## ordered Ba0.25Sr0.5Ca0.25Te [No. 10]
HSE06 hybrid DFT results
calculated Eg (direct): 2.378 eV